Simulation summary

AgAuGa4Pt2 (Pm) | r²SCAN | unit-cell parameter a 5.859 Å | cell length b 3.515 Å | c lattice constant 6.502 Å | density 12.08 g/cm³ | mean distance to the closest neighbouring atom 2.535 Å | angle between the a and c axes of the conventional cell 90.15 °
CoCu2GaSe4 (I-42m) | PBEsol | magnetic moment per atom 0.30 μ_B/atom
Al2In3PSb4 (C2) | PBEsol | CBM effective mass 0.04 m0
Ti4InP3 (P63/mmc) | r²SCAN | elastic stiffness c33 188.0 GPa | elastic stiffness c44 96.08 GPa | VRH Poisson's ratio 0.247 | vL (polycrystal) 6.610 km/s | S-wave velocity of the polycrystalline material 3.832 km/s | Debye temperature from elastic constants 493.8 K